compound  symmetry  case  theory  remark  CBM effective mass [m_e]
RbYIn2I6  R3  -  DFT-LDA  -  1.50
Cd3 Mg2 Se2 Te3  No. 119  -  r2SCAN+D4  -  0.16
At1 Ba1 Bi1 Sr1  No. 160  -  HSE  -  0.16
SnGeSe3  P21/c  -  HISS  -  0.53
P1 S4 Sc1  No. 2  2D form, 2 layers  DFT-LDA  doubtful: the result may have an error that comes from the set-up or the analysis  1.13
K1 Li1 Te1  No. 129  -  r²SCAN  -  0.27
BiInF6  R-3  -  GGA-PBEsol  doubtful  0.65
Cd2 S5 Se3 Te2 Zn8  No. 5  -  r²SCAN  -  0.15
Cd5 Hg1 S3 Se1 Te2  No. 8  -  DFT-LDA  doubtful: the gap is so narrow that the bands may be inverted  0.04
Ba2 Cu2 O3  No. 12  -  GGA-PBEsol  -  0.87
CsRb4I5  Immm  -  optB88-vdW  -  0.34
SrPdTe  I41md  -  HSE  -  0.76
Sr2ScBiO6  R-3  -  HSEsol  -  0.61
Ge1 Se1  No. 166  2D form, 2 layers  DFT-LDA  doubtful  0.26
Br2 S2 Zr1  No. 12  -  DFT-LDA  -  2.27
Al1 Bi1 Nb1 O8 Ta1  No. 3  -  GGA-PBEsol  -  1.46
Ag1 Al1 S1 Se1  No. 24  -  GAM  -  0.20
Al1 Ga1 S3  No. 36  2D form, 2 layers  PBEsol+D3  -  0.32
Ga1 S2  No. 2  2D form, 2 layers  HSE06+D3  -  0.35
Cd4 Se1 Te4 Zn1  No. 8  -  r²SCAN  -  0.09
Cl1 Li1 O2  No. 138  2D form, 1 layer  r²SCAN  -  1.18
Li1 Pd1 Sc1 Sn1  No. 216  -  r2SCAN+D3(BJ)  doubtful  1.05
Ba2 Hf1 Se4  No. 139  -  HISS  -  0.25
In1 La1 Te3 Zn1  No. 11  -  GGA-PBEsol  -  0.21
In4 S3 Te1  No. 42  -  r2SCAN-L  doubtful: the gap is so narrow that the bands may be inverted  0.41
Ge1 Hg1 Rb2 Se4  No. 82  -  GGA-PBEsol  -  0.27
As4 Be1 Sn2 Zn1  No. 82  -  r²SCAN  -  0.07
As3 Ca3 Mg6 P1 Sb2  No. 157  -  r²SCAN  -  0.37
Mg1 Mo1 O4  No. 125  -  WC  -  1.28
Al1 Fe1 Ru1 Ta1  No. 216  -  rMS-RPBEl  -  0.21
Ni2 O7 V2  No. 15  -  HSEsol  not the ground state  1.81
Ba1 Bi2 Li2 Sr1  No. 164  -  GGA-PBEsol  -  0.33